Computed values

Compound & Case & Functional & Mean bond length of Zn (inside a domain) [Å] & Mean bond length of Zn (at the wall) [Å] & Mean bond length of Zn (at the moving wall's transition state) [Å] \\
\hline
180° DW on (21-30) in wurtzite-type ZnO & IDB* inversion domain boundary, kinks every 2½ unit cells, wall step by motion of these kinks, biaxial strain of -1% normal to the c axis & r2SCAN+rVV10 & 1.960 & 1.958 & 1.955 \\